First-principles data

Within r2SCAN, hexagonal zirconium carbide ZrC (space group P6/mmm, no. 191) (on the lattice of ZrO) is found to have a DOS within ~0.2 eV of EF of 0.627 states/eV per atom.